Computed values

Hf3Zr2NbN6 in P3m1, trigonal
functional: PBEsol+DMFT
largest persistent d-electron local moment in the paramagnet: 0.059 μ_B
largest instantaneous d-shell magnetic moment: 1.581 μ_B
quasiparticle mass enhancement 1/Z: 1.011